[DFT-LDA] TiSiC₂ (P6₃mc), +0.75% uniaxial strain along [11-20]: electron band mass = 0.66 m_e
[rev-vdW-DF2] alpha-beryllium chloride: reciprocal of the direction-averaged inverse hole effective mass = 2.901 m_e
[PBEsol+SOC] YMnC (P42/mmc) (remark: not the ground state): computed band gap = 0.00 eV
[r2SCAN meta-GGA] Zr₄Mo₄SiGe₃ (Pm): V/N = 17.3 Å3/atom
[TPSS] CdSn2Te3 (I4/mmm): computed band gap = 0.00 eV
[BEEF-vdW] TiPtS₂Se₂ (P3̄m1), -2.25% biaxial strain in the (11-20) plane, other dimensions held: computed band gap = 0.00 eV
[DFT-LDA] intermetallic Co₅Ir (P4/mmm) (remark: doubtful): spin-orbit-induced magnetic anisotropy energy (positive for an easy axis) = -0.299 meV atom⁻¹, MAE density (easy axis if positive) = -4.322 MJ/m³
[r2SCAN meta-GGA] intermetallic Sr₂PtAuAl₁₂ (I4/mmm): a = 6.137 angstrom, unit cell dimension c = 17.16 angstrom, density = 4.580 g cm⁻³, avg. NN distance rNN = 2.668 angstrom